DFT results

1. Ti₂NbSn intermetallic (Cmcm): DFT (r2SCAN) calculated band gap 0.00 eV
2. SnCa₃Ge₂Te₆ (P1): OFR2 (remark: doubtful: it includes the strain energy of another functional's geometry) energy of mixing from CaGeTe2 and CaSnTe2 in the Pm structure 0.912 meV/atom
3. CsScCdF₆ (cesium scandium cadmium fluoride) (P312): DFT (LDA) volume 18.8 Å³/atom
4. As₄Se₄IBr₃ (Cm): DFT (LDA) calculated band gap 0.97 eV